## WSnSe$_{4}$ (P2/m, #10)
r2SCAN+rVV10 results
remark: doubtful: the cell and its end members may not have kept one structure
excess enthalpy over a mechanical mixture of P$\bar{3}$m1 SnSe$_{2}$ and P$\bar{3}$m1 WSe$_{2}$: 54.87 meV per atom